DFT results

formula; space group; case; functional; remark; result
Cd4Sb2Se; I4/mmm; -; PBEsol+D3(BJ); -; electronic density of states near the Fermi level (within about 0.2 eV) 0.462 states/eV per atom
Au9Li; Pmmm; -; PET-MAD-S 1.6 (machine-learned potential); -; "G_H 22.76 GPa; Young's modulus (Voigt–Reuss–Hill average) 63.81 GPa; Voigt-Reuss-Hill Poisson ratio ν_VRH 0.402; polycrystalline longitudinal sound velocity 2.858 km/s; polycrystalline shear wave velocity 1.157 km/s; θ_D from the mean sound velocity 150.6 K"
YAB (YAl3B4O12); R32; at 8 GPa; HSE; doubtful; hole conductivity effective mass (directional harmonic mean) 6.080 m0
K2MnCl4Br2; I4/mmm; -1.2% uniaxial strain along [001]; GGA-PBEsol; -; "maximum atom-resolved spin moment 2.877 μB; E_MCA (positive: easy axis, negative: easy plane) -0.048 meV/atom; magnetocrystalline anisotropy energy density (positive for an easy axis) -0.296 MJ/m³; atomic orbital magnetic moment (most magnetic element) -0.005 μB; strain energy per atom 0.178 meV/atom; uniaxial stress (tension positive) -0.157 GPa"